When substitutional Rh on the Hf site in 1T-hafnium disulfide (space group P-3m1) (1 in 9) is calculated with r²SCAN+D3(BJ)-ATM, the substitution energy E_sub is 5.09 eV. We ran GGA-PBEsol on Ga substituting for Mn in MnAl6 (space group Cmcm) (1 in 4) and found that its substitution energy E_sub is 2.43 eV. We ran HSE on substitutional Sc on the Zr site (next to 2 Nb and 6 Rh) in Zr6NbRh5 (space group C2/m) (1 in 12) (remark: doubtful: it includes the strain energy of another functional's geometry) and found that its substitution energy E_sub is -0.37 eV. We ran SG4 on substitutional Zn on the Mg site in MgSc2In (space group Fm-3m) (1 in 8) (remark: doubtful: it includes the strain energy of another functional's geometry) and found that its substitution energy E_sub is -0.47 eV. When substitutional N on the P site (site 4 of 8) in ordered Ga0.625Al0.375P (space group Cm) (1 in 16) is calculated with GGA-PBEsol, the substitution energy E_sub is 0.66 eV. When Si substituting for P (site 1 of 2) in In6P2As3Sb (space group P1) (1 in 4) is calculated with HSE (remark: doubtful: it includes the strain energy of another functional's geometry), the substitution energy E_sub is 1.62 eV. We ran HSE on substitutional Hf on the Ti site (site 2 of 3) in Ti3TaAl2C2 (space group P3m1) (1 in 12) and found that its substitution energy E_sub is 0.36 eV. We ran r²SCAN-L on Pb substituting for Sb in Pt5SnSb (space group P4/mmm) (1 in 4) and found that its substitution energy E_sub is 0.66 eV.